At the PBE level, orthorhombic W$_5$Mo (Cmmm) (ε_[100] = -2%, uniaxial) shows a strain energy per atom of 8.010 meV/atom and a σ$_{uniaxial}$ (tensile > 0) of -8.197 GPa.

According to PBEsol, tetragonal mercuric fluoride (HgF$_2$) (P4$_2$/mnm) (remark: doubtful) has an average nearest-neighbor distance of 2.038 Å, a cell length a of 4.956 Å, a c of 4.169 Å and a Hg-site bond length averaged over the 6 nearest neighbours of 2.378 Å.